First-principles data

We ran r2SCAN on Li4CoNiN2 [P6/mmm] and found that its ΔE_f is -0.35 eV/atom.